Simulation summary

At the PBEsol level, polar orthorhombic (Pca21) Hf0.75Zr0.25O2 with Ca on 3.12% of the cation sites and compensating vacancies on 1.56% of the O sites (stress-free, one quasi-random Hf23Zr8CaO63 cell, uniform polarization reversal with the polar and spacer layers swapping roles) (remark: not checked against measurements; another path to the same state is lower) shows a polarisation switching barrier of 99.0 meV per formula unit.
At the r²SCAN+rVV10 level, Hf$_{0.5}$Zr$_{0.5}$O$_{2}$ (polar orthorhombic, No. 29) doped with Sc on 3.12% of cation sites and H on 1.56% of anion sites (zero stress, one Zr$_{16}$Hf$_{15}$ScO$_{63}$H SQS supercell, coherent switching path through the t-phase) (remark: not checked against measurements) shows a polarisation switching barrier of 59.9 meV per formula unit, an energy of the switched state referenced to the as-built state, dopants staying on the same sites of 4.0 meV per formula unit and a P$_{sp}$ (half the switching charge along c) of 52.5 μC cm⁻².
At the r²SCAN+rVV10 level, polar orthorhombic HfO$_{2}$ (space group Pca2_1) with 6.25% of the cations replaced by Y and 6.25% by V (zero stress, one Hf$_{28}$Y$_{2}$V$_{2}$O$_{64}$ SQS supercell, coherent switching path through the t-phase) (remark: not checked against measurements; the tetragonal structure is distorted) shows a polarisation switching barrier of 25.3 meV per formula unit, an energy of the switched state referenced to the as-built state, dopants staying on the same sites of -4.9 meV per formula unit and a P$_{sp}$ (half the switching charge along c) of 44.3 μC cm⁻².
At the HSE06 on r²SCAN+rVV10 geometries level, polar orthorhombic (Pca21) Hf0.5Zr0.5O2 with Al on 6.25% of the cation sites and Cl on 3.12% of the anion sites (stress-free, one quasi-random Hf15Zr15Al2O62Cl2 cell, lowest unconstrained path found for polarization reversal in 32 formula units) (remark: not checked against measurements) shows a polarisation switching barrier of 27.0 meV per formula unit.
At the r2SCAN level, Hf$_{0.5}$Zr$_{0.5}$O$_{2}$ (polar orthorhombic, No. 29) doped with La on 6.25% of cation sites and H on 3.12% of anion sites (stress-free boundary conditions, one quasirandom Hf$_{15}$Zr$_{15}$La$_{2}$O$_{62}$H$_{2}$ simulation cell, whole-cell polarization switching that swaps polar and spacer layers) (remark: not checked against measurements; another path to the same state is lower) shows a polarisation switching barrier of 71.5 meV per formula unit.
At the PBEsol level, polar orthorhombic HfO$_{2}$ (space group Pca2_1) with 6.25% of the cations replaced by Y and 6.25% by Ta (uniform switching with polar-spacer interchange, (001) film, ε$_{biax}$ = +2%, one quasirandom Hf$_{28}$Y$_{2}$Ta$_{2}$O$_{64}$ cell) (remark: not checked against measurements) shows a polarisation switching barrier of 12.1 meV per formula unit, an energy of the switched state referenced to the as-built state, dopants staying on the same sites of -1.9 meV per formula unit and a P$_{sp}$ (half the switching charge along c) of 46.3 μC cm⁻².
According to HSE06 on r²SCAN+rVV10 geometries, Mg-doped polar orthorhombic HfO$_{2}$ (Pca2₁) with Mg on 6.25% of cation sites and charge-compensating vacancies on 3.12% of O sites (uniform switching with polar-spacer interchange, (111) film, ε$_{biax}$ = -2%, one quasirandom Hf$_{30}$Mg$_{2}$O$_{62}$ cell) (remark: not checked against measurements) has a polarisation switching barrier of 52.2 meV per formula unit.
At the LDA level, polar orthorhombic HfO$_{2}$ (space group Pca2_1) with 3.12% of the cations replaced by Al and 3.12% by P (stress-free boundary conditions, one quasirandom Hf$_{30}$AlPO$_{64}$ simulation cell, whole-cell polarization switching that swaps polar and spacer layers) (remark: not checked against measurements; a more distorted form of the stress-free polar phase is lower; another path to the same state is lower) shows a polarisation switching barrier of 78.8 meV per formula unit.
At the HSE06 on r²SCAN+rVV10 geometries level, wz-ZnO with a cation-site Mn concentration of 16.7% (stress-free, single Zn$_{40}$Mn$_{8}$O$_{48}$ special quasirandom structure, lowest-barrier path found without constraints for polarization reversal in 48 formula units) (remark: not checked against measurements; a structure has almost no gap, so the k-mesh may be too coarse; an electronic state is unsure) shows a polarisation switching barrier of 52.4 meV per formula unit.
At the r2SCAN level, calcium- and zirconium-codoped wurtzite AlN, with 8.33% and 8.33% of cation sites occupied, respectively (biaxially strained (0%) (0001) film, single Al$_{40}$Ca$_{4}$Zr$_{4}$N$_{48}$ SQS, coherent polarization reversal through the layered hexagonal phase) (remark: not checked against measurements) shows a polarisation switching barrier of 367.8 meV per formula unit, an energy of the switched state referenced to the as-built state, dopants staying on the same sites of 15.1 meV per formula unit and a P$_{sp}$ (half the switching charge along c) of 122.0 μC cm⁻².
At the HSE06 on r²SCAN+rVV10 geometries level, wurtzite Zn$_{0.67}$Mg$_{0.33}$O with scandium substituted on 4.17% of cation sites and a compensating cation-vacancy concentration of 2.08% of cation sites (stress-free, single Zn$_{29}$Mg$_{16}$Sc$_{2}$O$_{48}$ special quasirandom structure, lowest-barrier path found without constraints for polarization reversal in 48 formula units) (remark: not checked against measurements) shows a polarisation switching barrier of 35.8 meV per formula unit.
At the r2SCAN level, polar orthorhombic ZrO$_{2}$ (space group Pca2_1) with 3.12% of the cations replaced by Ba and 6.25% by Ta (stress-free boundary conditions, one quasirandom Zr$_{29}$Ta$_{2}$BaO$_{64}$ simulation cell, whole-cell polarization switching that swaps polar and spacer layers) (remark: not checked against measurements) shows a polarisation switching barrier of 34.9 meV per formula unit, an energy of the switched state referenced to the as-built state, dopants staying on the same sites of -0.1 meV per formula unit and a P$_{sp}$ (half the switching charge along c) of 51.0 μC cm⁻².